Calculated properties

| formula | space group | case | theory | formation energy from the elements [eV per atom] | lab value |
|---|---|---|---|---|---|
| Ni2ZnGe | Fm-3m | - | DFT-PBE | -0.23 | - |
| beta-PbO2 | P42/mnm, #136 | - | r2SCAN+rVV10 | -1.02 | formation enthalpy -277.4 kJ/mol (tetragonal, 298 K) |
| KBa3N3Te3 | P2/m, #10 | - | DFT-r2SCAN | -1.32 | - |
| Rh2CaSb | Fm-3m, #225 | - | DFT-r2SCAN | -0.53 | - |
| Bi3Tl3Ca2 | Pmmm, #47 | - | r2SCAN+rVV10 | -0.44 | - |
| Rb4H3Cl | Im-3m, #229 | - | r2SCAN+rVV10 | -0.74 | - |
| BeSrO2 | I-42d, #122 | - | DFT-r2SCAN | -2.81 | - |
| CaHPO4 | P-1 | - | DFT-r2SCAN | -2.56 | formation enthalpy -1814.4 kJ/mol, or -2.6864 eV/atom (single crystal, 298 K) |
| LiSrAsS4 | I-4 | - | r2SCAN+rVV10 | -1.14 | - |
| RuSrS2 | R-3m, #166 | - | DFT-r2SCAN | -1.24 | - |
| BiNaO3 | R3c, #161 | - | r2SCAN+U | -1.32 | - |
| wolframite-type TaScO4 | P2/c, #13 | - | r2SCANh | -3.51 | - |
| PtBaSi | P213, #198 | - | DFT-r2SCAN | -1.08 | - |
| ZnLi2O2 | P-4m2, #115 | - | DFT-r2SCAN | -1.77 | - |
| InCe3 | Pm-3m, #221 | - | DFT-PBE | -0.20 | - |
| ZnBaBr4 | I41/a, #88 | - | r2SCAN+rVV10 | -1.77 | - |
| Al5Th2TbGe2 | Cmmm, #65 | non-spin-polarized | DFT-r2SCAN | -0.44 | - |
| Be15MgS16 | I-43m, #217 | - | DFT-r2SCAN | -1.24 | - |
| TiPt3 | I4/mmm | - | DFT-PBE | -0.85 | - |
| AlRu2La2 | Immm, #71 | - | DFT-r2SCAN | -0.40 | - |
| AuRhHf2 | P4/nmm, #129 | - | DFT-r2SCAN | -0.66 | - |
| ReW3GeAs5 | Cm, #8 | - | DFT-r2SCAN | -0.10 | - |
| Zr6Rb4SbTe11 | Pm, #6 | - | DFT-r2SCAN | -1.13 | - |
| RbNaB2O4 | R32 | - | DFT-r2SCAN | -2.37 | - |